r2SCAN+D3(BJ) run on TaMoS3Te [P2/m], In replacing Mo (InMo), on 1 of 4 sublattice sites finished: DOS near EF (about ±0.4 eV) = 0.419 states/eV per atom
r2SCAN meta-GGA run on AlB2-type ZrB2, Ga replacing Zr (GaZr), on 1 of 8 sublattice sites finished: DOS near EF (about ±0.4 eV) = 0.099 states/eV per atom
rSCAN run on Sc-Pt-Al compound ScPtAl [Pnma] finished: DOS near EF (about ±0.4 eV) = 0.483 states/eV per atom
HSE03 run on Mg-Rh-Al compound Mg2Rh2Al [P4/mbm], Pb replacing Mg (PbMg), on 1 of 12 sublattice sites finished: DOS near EF (about ±0.4 eV) = 0.254 states/eV per atom
r2SCAN+SOC run on Rh-Pt-Ag compound RhPtAg [P4/nmm], Cu replacing Ag (CuAg), x_Cu = 25% finished: DOS near EF (about ±0.4 eV) = 0.896 states/eV per atom
DFT-LDA run on zirconium tantalum carbide (ZrTaC2) [R-3m], Hf replacing Zr (HfZr), on 1 of 8 sublattice sites finished: DOS near EF (about ±0.4 eV) = 0.273 states/eV per atom
DFT-LDA run on niobium tungsten carbide (Nb2W5C7) [P-6m2], N replacing C (NC) (site 2 of 4), x_N = 14.3% finished: DOS near EF (about ±0.4 eV) = 0.266 states/eV per atom
r2SCAN meta-GGA run on double perovskite Sr2CoMoO6 [I4/m], Ca replacing Sr (CaSr), on 1 of 6 sublattice sites (remark: not the ground state; doubtful: the run may have ended in a false, metastable or unconverged electronic or spin state) finished: DOS near EF (about ±0.4 eV) = 0.182 states/eV per atom, spin polarisation in the vicinity of the Fermi level = -96.89 %
r2SCAN meta-GGA run on TiNbCN [P-6m2], P substituting for C (next to 5 Nb), 8.33% P finished: DOS near EF (about ±0.4 eV) = 0.477 states/eV per atom
HISS run on A15 Nb3Ge, Ni replacing Nb (NiNb), on 1 of 24 sublattice sites finished: DOS near EF (about ±0.4 eV) = 0.652 states/eV per atom
HSE06 hybrid DFT run on Ru-Pt-Al compound Ru2PtAl3 [Cmmm], Cd replacing Al (CdAl) (14-fold site), on 1 of 12 sublattice sites finished: DOS near EF (about ±0.4 eV) = 0.244 states/eV per atom
DFT (PBEsol) run on chromium carbide (Cr23C6) [Fm-3m], Mn replacing Cr (MnCr) (3-fold site), on 1 of 23 sublattice sites finished: DOS near EF (about ±0.4 eV) = 0.864 states/eV per atom
DFT (PBEsol) run on V-W compound V5W4 [P-3m1] finished: DOS near EF (about ±0.4 eV) = 0.968 states/eV per atom
HSE06 hybrid DFT run on Ag-Zn-In-Ga compound Ag2Zn2InGa [Pm] finished: DOS near EF (about ±0.4 eV) = 0.285 states/eV per atom, mixing enthalpy with respect to P3m1 AgZnGa and P3m1 AgZnIn = 4.114 meV/atom
DFT (PBEsol) run on Ti-W-Mo-Al compound TiW2Mo4Al [R-3m], Ta replacing Mo (TaMo) (next to 1 Al, 3 Ti and 4 W), on 1 of 16 sublattice sites finished: DOS near EF (about ±0.4 eV) = 0.784 states/eV per atom
optB88-vdW run on yttrium germanide (Y5Ge3) [P6_3/mcm], Hf replacing Y (HfY) (8-fold site), on 1 of 20 sublattice sites finished: DOS near EF (about ±0.4 eV) = 0.668 states/eV per atom
r2SCAN meta-GGA run on yttrium silicide (YSi3) [I4/mmm], Mo replacing Y (MoY) (12-fold site), on 1 of 8 sublattice sites finished: DOS near EF (about ±0.4 eV) = 0.409 states/eV per atom
LAK run on Mg-Zr-Au-Ga compound Mg2ZrAu2Ga2 [C2/m] finished: DOS near EF (about ±0.4 eV) = 0.383 states/eV per atom
DFT (PBEsol) run on lithium iron cobalt oxide (Li4Fe3CoO8) [C2/m], neutral O vacancy (VO) (site 2 of 3), 32-atom host supercell (remark: doubtful: the cells may be in different spin or electronic states, so their differences needn't come from the stated change) finished: DOS near EF (about ±0.4 eV) = 0.450 states/eV per atom, spin polarisation in the vicinity of the Fermi level = -58.28 %, net magnetic moment of the simulation cell (spin only) = 13.96 μB, largest local spin magnetic moment μ_spin = 3.286 μB
r2SCAN+rVV10 run on Ru-Co-Cu-Al compound Ru2CoCu4Al [R3m], Zn replacing Al (ZnAl), on 1 of 4 sublattice sites finished: DOS near EF (about ±0.4 eV) = 0.570 states/eV per atom, spin polarisation in the vicinity of the Fermi level = -8.85 %, net magnetic moment of the simulation cell (spin only) = 13.45 μB, largest local spin magnetic moment μ_spin = 2.104 μB
N12 run on SrCuGe [P-6m2] (remark: doubtful) finished: DOS near EF (about ±0.4 eV) = 0.603 states/eV per atom
EV93 run on Sr2Cu2CoO2Se2 [I4/mmm], Mg replacing Cu (MgCu), on 1 of 8 sublattice sites finished: DOS near EF (about ±0.4 eV) = 0.283 states/eV per atom, spin polarisation in the vicinity of the Fermi level = -79.64 %, net magnetic moment of the simulation cell (spin only) = 8.034 μB, largest local spin magnetic moment μ_spin = 2.007 μB
SOGGA run on tantalum niobium vanadium nitride (TaNb2VN4) [P3m1], neutral Nb vacancy (Vac_Nb) (site 2 of 2), 32-atom host supercell finished: DOS near EF (about ±0.4 eV) = 0.272 states/eV per atom
DFT (PBEsol) run on IrNiGe2Si2 [R-3m], neutral Ir vacancy (VIr), 24-atom host supercell finished: DOS near EF (about ±0.4 eV) = 0.350 states/eV per atom